clean β-Si₃N₄(0001) surface, N atom (in H6NSi3; bonded to 3 Si) of reacted trisilylamine (split into H6NSi3 (on N and Si) and 3 × H (on Si)), adsorbed at a surface density of 0.67 × 10¹⁴ per cm² / r2SCAN ΔSCF on r2SCAN+rVV10 geometries (remark: its lab check passed, but had no case like this; the surface is metastable, as it has a lower form; other products may be lower) / N 1s binding energy (referenced to the vacuum level of the adsorbate-free surface, calibrated to one measured line) 404.09 eV / N 1s relative binding energy (substrate line set to zero) 1.45 eV / N 1s core-level shift excluding final-state screening, relative to the same line of the substrate 1.31 eV / core-hole screening contribution to the N 1s BE shift relative to the substrate signal 0.14 eV